Calculated properties

rev-vdW-DF2 gives HCl adsorbed on the Mo(321) surface precovered with 7.2 × 10^14 Cl atoms/cm² (slab cell with a surface area of 1.11 nm²) (remark: this method missed its lab check on clean surfaces; an adsorbed state may be short-lived; it binds differently on the clean surface) a ΔE_ads relative to the clean surface (positive = weaker adsorption) of 0.19 eV.